Computed values

According to r²SCAN, an O atom (bonded to 2 Ga and 1 Zn; 3.14 Å from the defect) at an O vacancy holding one H (charge -1; as H on metal; the missing O was bonded to 1 In, 1 Ga and 1 Zn; nearest metals In at 1.7 Å, Ga at 1.8 Å, Zn at 2.1 Å, Zn at 2.8 Å and Ga at 3.1 Å) in a-InGaZnO4 model prepared by cooling at 3 K/ps (remark: not checked against measurements; a learned potential made the glass; metals trap two of the electrons, and in HSE06 such forms are almost never as stable as charge +1; without the cell's charged background, about 0.2 eV higher per unit of positive charge; with the core hole its sign may differ) has an initial-state O 1s binding-energy shift (relative to its element's mean in the defect-free film) of -0.44 eV and an initial-state O 1s binding-energy shift (relative to the same atom without the defect) of -0.04 eV.